Computed values

crystal, space group, case, theory, remark, result
regular C–O bond in the interfacial region of SiO2 on 4H-SiC(1-100), -, "0.4 Å into the amorphous SiO2 from interface 1, total charge 0, reaction: C-O + H2O → C-OH + H-O", RPBE, one path at one site in one model; may include a change elsewhere in the stack; the reactants have a lower arrangement; not checked against measurements, forward barrier height 1.71 eV
amorphous SiO2 with 4.1 OH/nm², -, "band of the symmetric N-C stretch of CH3 bonded to N (one mode per cell) at the reacting site after the step O-H* + SiMe3(NMe2) → O-SiMe2(NMe2)* + CH4, cell covering 1.5 square nanometres", rev-vdW-DF2, "one small patch, and a learned potential made the glass; the product may have lower forms", avg. bond length (stretching bonds) 1.479 Å
N on Si's site with added H near the interface of SiO2 on Si(001) (model 2), -, 0.8 Å into the amorphous SiO2 from interface 1, DFT (r2SCAN), one site in one model; one charge is only metastable; includes a wider rearrangement of the stack; its rebonding leaves an atom further out short of a bond; its depth differs with its charge; the same calculation in HSE06 missed its lab check, (+2/+1) charge transition level above the Si VBM -0.15 eV; (+2/0) charge transition level above the Si VBM -0.73 eV; (+1/0) charge transition level above the Si VBM -1.31 eV
a-In-W-Zn-O (In:W:Zn = 3:1:2) containing an H_i defect, -, "number of atoms: 155, sample index: 6, Fermi level: CBM, reference: ½H2", hybrid DFT (HSE06), "a learned potential made the glass; the activation energy is too high, to judge by measurements on In-Ga-Zn oxides", ΔE_f(min) + ΔE_m(long-range) for charge state +1 0.63 eV
"(Sc, V) co-doped monoclinic HfO2 (P21/c) with 9.38% Sc and 9.38% V on the cation sites", -, "fully relaxed Hf26Sc3V3O64 supercell, one special quasi-random structure", hybrid DFT (HSE06), not checked against measurements, mean high-frequency relative permittivity 4.47
TiSi2, Cmcm, "interstitial He, most stable site, He next to 5 Si", DFT (r2SCAN), "rough, from a coarse k-mesh", trace of the relaxation volume tensor 8.3 Å^3
clean Cu(100) surface, -, "N atom (in NH2; bonded to 2 H, and to 2 Cu of the surface) of the adsorbed product of the step NH3 → NH2* + H* (NH3 dissociates at a bond to H), surface coverage 0.99 nm⁻²", PBEsol ΔSCF on r²SCAN+rVV10 geometries, not checked against measurements; the product may have lower forms, XPS chemical shift of N 1s vs. N bonded to 3 H in NH3(g) (adsorbate-free surface work function added) -3.17 eV
α-PdCl2 (110), -, "reaction Pd(CH3CN)2* + 2 Cl* → Pd vacancy + PdCl2(CH3CN)2(g) at a top Pd atom (originally bonded to 4 Cl), simulation cell with a 1.55 nm² cross-section parallel to the surface", RPBE//r²SCAN+rVV10, not checked against measurements; a state may be metastable, etch product desorption energy 0.11 eV
gaseous BI, -, name: boron monoiodide, binary-encounter-Bethe (BEB) theory on G0W0 levels//ωB97X-D3(BJ), not checked against measurements, total EI cross section (70 eV) 7.36 Å²; total EI cross section (100 eV) 6.73 Å²; total EI cross section (200 eV) 4.88 Å²; total EI cross section (500 eV) 2.68 Å²; total EI cross section (1000 eV) 1.58 Å²
cubic Y2O3, -, "(Ge_Y–H_i) defect complex, q = +2, 6-fold coordinated Y site, host Y–O bond lengths 2.25–2.33 Å", DFT (r2SCAN), "such values missed their lab check, which had only other elements", Y 3d E_B(defective) − E_B(pristine) in the initial-state picture for an atom 4.8 Å from the defect centre 0.78 eV
outward diffusion of B at the Ru(10-11) surface, -, "1.5 B atoms/nm², from its most stable site up to 2.15 Å deep to that on the surface", r²SCAN+rVV10 on rescaled rev-vdW-DF2 geometries, not checked against measurements; a host atom moved far off its site, ZPE-uncorrected overall barrier 0.37 eV
"SiH3Cl* ⟶ SiH2Cl* + H* on a 7.6 nm⁻² Si-precovered, Si-terminated IrSi(011) surface (b < a < c)", -, 1.57 nm² of surface per periodic cell, harmonic transition-state theory on r²SCAN+rVV10//rev-vdW-DF2, the same calculation in rev-vdW-DF2 missed its lab check on clean surfaces' barriers, "log10(k_1/s⁻¹), forward step, T = 200 °C 9.9; log10(k_1/s⁻¹), forward step, T = 300 °C 10.2; log10(k_1/s⁻¹), forward step, T = 400 °C 10.4; 300 °C reverse rate constant per site at unit coverages, log10(k/s⁻¹) 0.7; log10 γ at 300 °C, γ = reaction probability per gas-surface collision -1.5"